Calculated properties

Q: What does PBE+U give for Li₃VRuO₅ in #2?
A: The heat of formation is -2.1 eV per atom.

Q: What does SCAN give for GeSiN₂O in #8 (under biaxial strain of -3.6% in the (001) plane, other dimensions fixed)?
A: The E(ε) − E(0) is 34.59 meV atom⁻¹ and the ⟨σ∥⟩ (tension positive) is -12.18 GPa.

Q: What does PBEsol give for ordered Zr₀.₅Ti₀.₅O₂ in #31 (applied [100]–[010] shear of +6.75%) (remark: doubtful)?
A: The harmonic mean of the directional hole effective masses is 4.661 m₀.

Task: estimate the PBEsol result for Ni₃Ag₃Bi₂ in #6.
Answer: D(E) averaged from about 0.2 eV below to about 0.2 eV above EF 0.556 states/eV per atom

Task: estimate the PBEsol result for Nb₆Zn₇ in #166 (under biaxial strain of -4.5% in the (0001) plane, other dimensions fixed).
Answer: D(E) averaged from about 0.4 eV below to about 0.4 eV above EF 0.599 states/eV per atom

Q: What does PW91 give for GeZrO₄ in #65?
A: The computed minimum direct energy gap is 1.033 eV.

Q: What does MACE-MPA-0 (machine-learned potential) give for B₂Al₃AsSb₄ in #44?
A: The cell volume per atom is 24 Å^3/atom.

Q: What does PBE+D3(BJ) give for H₄CaMgO₄ in #12?
A: The bulk elastic modulus is 48 GPa.

Q: What does PBE give for Sr₃Hf₂O₇ in #139 (with the lattice vectors of Sr₃Ti₂O₇) (remark: doubtful)?
A: The harmonic mean of the directional hole effective masses is 0.750 m₀.

Task: estimate the MACE-MPA-0 (machine-learned potential) result for ordered HgS₀.₅Se₀.₅ in #115 (remark: without LO-TO splitting).
Answer: ω_max(Γ) 202 cm-1

Q: What does PET-OMat-S (machine-learned potential) give for ScIn₃B₃ in #160?
A: The cell volume per atom is 21 Å^3/atom.

Q: What does HSE06@PBE give for wurtzite GaN in #186 (uniaxial strain ε = +2.4% along [11̄00])?
A: The computed energy band gap is 3.0 eV.
Experiment gives unstrained GaN (wurtzite, P63mc) a band gap of 3.39 eV (298 K).

Q: What does LDA give for Zn3CSe in Pmmm?
A: The computed energy band gap is 0.0 eV.

Q: What does LDA (VWN) give for Ge4S7Se in P3m1 (+3% biaxial strain in the (0001) plane)?
A: The computed energy band gap is 0.0 eV.

Q: What does PBEsol give for TaCrN2 in P3m1 (spins ferromagnetic)?
A: The cell length a is 3.119 Å, the unit-cell edge length c is 5.420 Å, the volumetric mass density is 9.493 g/cm^3 and the average nearest-neighbour interatomic distance is 1.909 Å.

Task: estimate the PBE result for Ga₅AlAs₆ in #146 (+1.2% biaxial strain parallel to (0001)) (remark: doubtful: the gap is so narrow that the bands may be inverted).
Answer: electron effective mass m* 0.02 m₀

Task: estimate the HSEsol result for alpha-cristobalite GeO₂.
Answer: computed energy band gap 5.3 eV
In experiments on GeO2 (amorphous), the optical gap is 5.6 eV (absorption edge, fused glass).

Task: estimate the MACE-MPA-0 (machine-learned potential) result for Ba2HfNbO6 in P4/mmm (remark: without LO-TO splitting).
Answer: ω_max(Γ) 627 cm-1

Q: What does PBEsol give for LiLaSnP₂ in #47 (with the lattice vectors of LiLaPbP₂)?
A: The D(E) averaged from about 0.2 eV below to about 0.2 eV above EF is 0.301 states/eV per atom.

Q: What does PBE give for ordered Ba₀.₅Sr₀.₅NbO₃ in #123?
A: The D(E) averaged from about 0.2 eV below to about 0.2 eV above EF is 0.264 states/eV per atom.

Task: estimate the PBE+D3(BJ) result for Ba₂AuInCl₈ in #99.
Answer: D(E) averaged from about 0.4 eV below to about 0.4 eV above EF 0.120 states/eV per atom

Task: estimate the MACE-MPA-0 (machine-learned potential) result for Li₄HfCO₆ in #5.
Answer: wavenumber of the lowest-lying optical phonon at the Brillouin zone centre (negative if imaginary) -74.72 cm-1

Task: estimate the PBE result for In₃Al₂GaO₉ in #164 (remark: doubtful).
Answer: D(E) averaged from about 0.4 eV below to about 0.4 eV above EF 0.218 states/eV per atom

Q: What does PBE give for PdSn4 in Ccce (remark: doubtful)?
A: The D(E) averaged from about 0.2 eV below to about 0.2 eV above EF is 0.332 states/eV per atom.

Q: What does PET-OMAD-S+D3(BJ) (machine-learned potential) give for ordered In₀.₅Ga₀.₅Se₀.₇₅Te₀.₂₅ in #156?
A: The cell volume per atom is 26 Å^3/atom.

Task: estimate the PBE result for rock-salt PbTe in #225 (-1.5% biaxial strain parallel to (110)).
Answer: wavenumber of the lowest-lying optical phonon at the Brillouin zone centre (negative if imaginary) 22.85 cm-1

Task: estimate the r2SCAN result for Pb3HfZr2O9 in Cmmm (remark: doubtful).
Answer: harmonic mean of the directional hole effective masses 0.549 m₀

Task: estimate the MACE-MPA-0 (machine-learned potential) result for Mg3P2 in Pn-3m.
Answer: heat of formation -0.5 eV per atom
In experiments on Mg3P2 (Ia-3), the formation enthalpy is -464.42 kJ/mol (298 K).

Task: estimate the PBE result for a 2D form of ordered PtSe₀.₅Te₀.₅.
Answer: wavenumber of the lowest-lying optical phonon at the Brillouin zone centre (negative if imaginary) 96.85 cm-1

Task: estimate the GFN1-xTB (tight binding) result for ordered Ge₀.₅Si₂.₅N₄ in #82 (uniaxial strain ε = +0.75% along [110]).
Answer: computed energy band gap 3.7 eV

Q: What does vdW-DF-cx give for PbRuSe₄ in #65?
A: The heat of formation is 0.1 eV per atom.

Q: What does PBE give for In2GaAlAs4 in Cm (+3% shear strain between [100] and [010])?
A: The average nearest-neighbour interatomic distance is 2.531 Å, the smallest first-neighbour distance of indium is 2.645 Å and the longest In–neighbour distance in the first coordination sphere is 2.679 Å.